{"compound": "slab model of the orthorhombic Pca21 Hf0.5Zr0.5O2 (110) surface (free-standing, 8 cation layers)", "system": "polarization along c, alternating Hf/Zr cation planes, 37 Å² surface cell with 1 O added per face in a peroxo configuration", "method": "HSE06 on r2SCAN+rVV10 geometries", "remark": "not checked against measurements; the k-mesh can miss a band edge", "electron affinity from the bulk CBM, averaged over both surfaces [eV]": 2.42}